a-SiN$_{0.786}$ (2.608 g/cm3)
functional: r2SCAN+rVV10
remark: a learned potential made the glass
harmonic heat capacity (100 K): 0.197 J/(g K)
harmonic heat capacity (150 K): 0.358 J/(g K)
harmonic heat capacity (200 K): 0.499 J/(g K)
harmonic heat capacity (250 K): 0.616 J/(g K)
harmonic heat capacity (300 K): 0.711 J/(g K)
harmonic heat capacity (400 K): 0.845 J/(g K)